* Ge8S2Se5Te (space group Pm), +2% uniaxial strain along [100]: r²SCAN calculated band-gap energy 0.9 eV
* ZnHgSTe (space group #25), applied [100]–[001] shear of +3%: LDA (remark: without LO-TO splitting) highest-frequency Γ mode without LO–TO splitting 258 cm-1
* PtNi3Si4 (space group #6): CHGNet 0.3.0 (machine-learned potential) mean atomic volume 13 Å³/atom
* Y2PN (space group P4/mmm): PW91 E_f -1.4 eV atom⁻¹
* PdNi2 (space group #194), P = 7.5 GPa: LDA DOS near E_F (about ±0.2 eV) 1.962 states/eV per atom, spin polarization ratio near the Fermi energy -64.37 %, maximum site-projected spin moment 0.602 Bohr magnetons
* Sn3SiO8 (space group Immm): MACE-MPA-0 (machine-learned potential) E_f -2.0 eV atom⁻¹
* LaIn3 (space group Pm-3m): GGA-PBE Poisson's ratio ν_H in the Hill approximation 0.268, speed of sound (longitudinal, polycrystalline) 3.443 km s⁻¹, polycrystalline transverse sound velocity 1.937 km s⁻¹, θ_D from elastic constants 211.9 K [lab value: Debye temperature = 168.5 K (calorimetric, from lattice specific heat above 20 K)]
* YSc2InN4 (space group #139), -4.5% [110] uniaxial strain: GGA-PBE a 4.603 Å, length of lattice vector c 9.439 Å, mass per unit volume 5.816 g/cm³, avg. NN distance r_NN 2.301 Å, minimum distance from In to its nearest neighbors 2.301 Å, maximum first-shell In–neighbour separation r_max 2.374 Å
* HfNbNi2 (space group #123): GGA-PBE (remark: doubtful: it includes the strain energy of another functional's geometry) E_f -0.2 eV atom⁻¹
* HfAs (space group #225): PET-OMAD-S (machine-learned potential) bulk modulus B_0 133 GPa
* ZrSSe, two-dimensional (2D) nanosheet: PET-MAD-S 1.6 (machine-learned potential) lowest ω_opt(Γ) (< 0 if imaginary) 105.3 cm-1
* AgCu2Ga (space group #216): GGA-PBE mean atomic volume 14 Å³/atom
* WMoS4 (space group P-6m2), +3% biaxial strain in the (0001) plane: PBE+D3(BJ) (remark: doubtful) average ε_∞ 12.69
* scandium aluminate (space group #161): rigid-ion Morse (force field) modulus of rigidity (Hill average) 106.2 GPa, Young's modulus (Voigt–Reuss–Hill average) 272.8 GPa, c11 408.1 GPa, c12 170.6 GPa, c13 119.3 GPa, c33 302.4 GPa [lab value: ScAlO3 (perovskite, Pnma): shear modulus = 140 GPa (isotropic aggregate)]
* Mn2PbSn2 (space group #64): GGA-PBE a 6.084 Å, cell length b 20.36 Å, length of lattice vector c 6.839 Å
* CoTiO2Br2, sheet, +2% uniaxial strain in its plane, at right angles to a shortest lattice vector: GGA-PBEsol in-plane strain perpendicular to the loading direction -0.645 %
* AlB6N4P3 (space group #8): GGA-PBEsol a 8.992 Å, cell length b 2.600 Å, length of lattice vector c 10.42 Å, mass per unit volume 3.311 g/cm³, avg. NN distance r_NN 1.706 Å, lattice angle β of the conventional cell 97.35 degrees
* Sn3Si4C3Ge4 (space group #160), P = 2 GPa: r²SCAN DOS near E_F (about ±0.4 eV) 0.259 states/eV per atom
* Fe2WMoO8 (space group P2), +0.8% biaxial strain in the (010) plane: GGA-PBE maximum first-shell O–neighbour separation r_max 2.159 Å, lattice strain perpendicular to the (010) planes -0.787 %
* NbZr2GeO8 (space group #115): r²SCAN (remark: doubtful) DOS near E_F (about ±0.4 eV) 0.212 states/eV per atom
* CoMn (space group #221): MACE-MPA-0 (machine-learned potential) speed of sound (longitudinal, polycrystalline) 6.342 km s⁻¹, polycrystalline transverse sound velocity 3.640 km s⁻¹, θ_D from elastic constants 527.5 K
* LaFeRhGe4 (space group Pnma): GGA-PBE net magnetization 0.0 μB per atom
* Li2AgSb (space group #225): r²SCAN E_f -0.4 eV atom⁻¹
* In7GaTeSe7 (space group P3m1): PET-MAD-S 1.6+D3(BJ) (machine-learned potential) modulus of rigidity (Hill average) 15.37 GPa, Young's modulus (Voigt–Reuss–Hill average) 39.12 GPa, c11 68.00 GPa, c12 22.68 GPa, c13 12.75 GPa, c33 38.73 GPa